First-principles data

| Crystal | System | Functional | Remark | Maximum atomic displacement in the sheet [Å] | Total spin moment M_s [Bohr magnetons] |
|---|---|---|---|---|---|
| one N2 molecule on free-standing graphene with a divacancy | chemisorbed | r²SCAN+rVV10 | bonds of the sheet break open; one such state, which may not be the lowest | 0.35 | 0.00 |